Calculated properties

## C7H6AgF3N2O2 (P-1)
r2SCAN+rVV10 results
ΔH_f: -0.6 eV/atom

## CaY3In4 (R-3m)
r2SCAN results
ΔH_f: -0.6 eV/atom

## Na2FeO3 (P-1)
r2SCAN+U results
ΔH_f: -1.6 eV/atom

## SrCu8Zn4 (I4/mmm)
r2SCAN results
ΔH_f: -0.1 eV/atom

## YIrPdIn (F-43m)
r2SCAN results
ΔH_f: -0.7 eV/atom

## Mg4RhZn3 (P4/mmm)
r2SCAN results
ΔH_f: -0.2 eV/atom

## FeAl2Cl8 (C2/m)
r2SCAN+U+rVV10 results
ΔH_f: -1.6 eV/atom

## ushkovite (MgFe2(PO4)2(OH)2·8H2O)
r2SCAN+U results
ΔH_f: -1.5 eV/atom

## Mg2TiRh4In (P4/mmm)
r2SCAN results
ΔH_f: -0.7 eV/atom

## Cs2AgF6 (I4/mmm)
r2SCAN results
ΔH_f: -2.0 eV/atom

## YCoGa (Pnma)
r2SCAN results
ΔH_f: -0.5 eV/atom

## Ca2LaIr (Pnma)
r2SCAN results
ΔH_f: -0.4 eV/atom